According to SevenNet-0 (machine-learned potential), SnS2 [I4/m] (-1.5% uniaxial strain along [001]) has a strain energy of 0.882 meV/atom and an axial stress under uniaxial loading (tensile positive) of -0.639 GPa.
According to PET-MAD-S 1.6 (machine-learned potential), HfNb3N4 [Pmm2] (+0.75% biaxial strain in the (010) plane) has a strain energy of 2.210 meV/atom and an average in-plane stress (σxx + σyy)/2 (tensile > 0) of 4.294 GPa.
According to SevenNet-0+D3(BJ) (machine-learned potential), Si2GeO6 [C222] (+1% biaxial strain in the (001) plane) has a strain energy of 1.033 meV/atom and an average in-plane stress (σxx + σyy)/2 (tensile > 0) of 1.124 GPa.
At the MEAM (force field) level, Co₂Fe₃ [Fmmm] (biaxial ε∥ = -1%, (100) plane) shows a strain energy of 1.289 meV/atom and an average in-plane stress (σxx + σyy)/2 (tensile > 0) of -1.760 GPa.
According to MACE-MPA-0 (machine-learned potential), Sn₂HfGeO₈ [Cmm2] (ε_[100] = -1.5%, uniaxial) has a strain energy of 2.564 meV/atom and an axial stress under uniaxial loading (tensile positive) of -4.662 GPa.
At the PBE level, BeLiAs [P4/nmm] (biaxial ε∥ = +1.5%, (110) plane) shows a strain energy of 1.290 meV/atom and an average in-plane stress (σxx + σyy)/2 (tensile > 0) of 0.960 GPa.
According to PET-OMAD-S (machine-learned potential), Ga₅P₂As₃ [R3m] (biaxial ε∥ = -3%, (0001) plane) has a strain energy of 20.63 meV/atom and an average in-plane stress (σxx + σyy)/2 (tensile > 0) of -5.324 GPa.
At the LDA level, AlGaN₂ [P4/mmm] (ε_[001] = -1%, uniaxial) shows a strain energy of 0.895 meV/atom and an axial stress under uniaxial loading (tensile positive) of -3.334 GPa.
According to LDA, nitrate of potash-IV (biaxial ε∥ = +3%, (001) plane) has a strain energy of 1.900 meV/atom and an average in-plane stress (σxx + σyy)/2 (tensile > 0) of 0.964 GPa.
According to PBEsol, HfNiSi [F-43m] (+2.25% uniaxial strain along [001], other dimensions held) has a strain energy of 6.692 meV/atom and an axial stress under uniaxial loading (tensile positive) of 6.080 GPa.
At the MACE-MPA-0 (machine-learned potential) level, Ti₄ZrN₅ [R3̄m] (biaxial ε∥ = -0.8%, (0001) plane) shows a strain energy of 1.833 meV/atom and an average in-plane stress (σxx + σyy)/2 (tensile > 0) of -3.661 GPa.
At the WC level, AgLi₂HF₂ [P3̄m1] (+3% biaxial (0001) strain at constant perpendicular cell length) shows a strain energy of 7.130 meV/atom and an average in-plane stress (σxx + σyy)/2 (tensile > 0) of 3.445 GPa.
According to SevenNet-0 (machine-learned potential), Mo₂W₃C₅ [Cm] (biaxial ε∥ = +0.75%, (100) plane) has a strain energy of 1.967 meV/atom and an average in-plane stress (σxx + σyy)/2 (tensile > 0) of 3.960 GPa.
According to MACE-MPA-0 (machine-learned potential), Ga₂InAlO₆ [P3̄m1] (biaxial ε∥ = -1.5%, (101̄0) plane) has a strain energy of 3.529 meV/atom and an average in-plane stress (σxx + σyy)/2 (tensile > 0) of -3.447 GPa.
At the PET-OMat-S (machine-learned potential) level, Si₂CO₆ [C2] (biaxial ε∥ = -0.5%, (001) plane) shows a strain energy of 0.272 meV/atom and an average in-plane stress (σxx + σyy)/2 (tensile > 0) of -0.829 GPa.
At the PET-MAD-S 1.6 (machine-learned potential) level, a two-dimensional (2D) nanosheet of molybdenum(IV) sulfide (under an in-plane biaxial strain of -2.4%) shows a strain energy of 20.17 meV/atom and a mean in-plane 2D stress (positive = tensile) of -4.593 N/m.
According to non-SCC DFTB (tight binding), silicon dioxide [P6₂22] (biaxial ε∥ = +2%, (112̄0) plane) has a strain energy of 7.065 meV/atom and an average in-plane stress (σxx + σyy)/2 (tensile > 0) of 4.353 GPa.
At the PET-OMat-S (machine-learned potential) level, ZnCd₅S₃Se₃ [P3m1] (+1% biaxial (0001) strain at constant perpendicular cell length) shows a strain energy of 1.811 meV/atom and an average in-plane stress (σxx + σyy)/2 (tensile > 0) of 1.054 GPa.
According to MACE-MPA-0 (machine-learned potential), ZrW2TiSi4 [Pm] (+1.5% biaxial strain in the (001) plane) (remark: doubtful: it relaxed to a cell whose proportions differ from the given one's by over 8%) has a strain energy of 4.024 meV/atom and an average in-plane stress (σxx + σyy)/2 (tensile > 0) of 2.928 GPa.
According to optB88-vdW, graphite (carbon) [P6₃/mmc] (biaxial ε∥ = +1%, (0001) plane) has a strain energy of 6.341 meV/atom and an average in-plane stress (σxx + σyy)/2 (tensile > 0) of 11.29 GPa.
At the PBEsol level, Sn₂Cu₃Ag₃ [Pmm2] (biaxial ε∥ = -0.75%, (100) plane) (remark: doubtful) shows a strain energy of 0.554 meV/atom.
According to PET-OMat-S (machine-learned potential), Ga₇P₃Sb₄ [R3m] (ε_[0001] = -1%, uniaxial) has a strain energy of 0.914 meV/atom and an axial stress under uniaxial loading (tensile positive) of -1.097 GPa.
According to MACE-MPA-0 (machine-learned potential), SnSi5C6 [Cm] (-3.6% biaxial strain in the (001) plane) has a strain energy of 38.37 meV/atom and an average in-plane stress (σxx + σyy)/2 (tensile > 0) of -15.61 GPa.
At the r²SCAN level, cobalt monoaluminide [P2₁3] (ε_[001] = +1%, uniaxial) shows a strain energy of 1.070 meV/atom and an axial stress under uniaxial loading (tensile positive) of 2.806 GPa.